Simulation summary

freestanding (001)-oriented tetragonal HfO2 (P42/nmc) thin film with a thickness of 6 cation layers, indices referred to a 3.6 × 3.6 × 5.2 Å cell, 1 O adsorbed as peroxide per 25 Å² surface cell on each side by LDA on r2SCAN+rVV10 geometries (remark: not checked against measurements; it may have no barrier to the lower form; only metastable) => surface energy per unit area (mean of both faces, relative to the crystal and free O2 at 0 K) 1.50 J m-2, E − E_ref (ref.: bulk monoclinic P21/c with isolated O2 at 0 K) 512.2 meV per cation, E_ads per O bound as peroxide (vs. bare film + O2, negative if favorable) -0.388 eV, magnitude of the vacuum-level step across the film 0.10 eV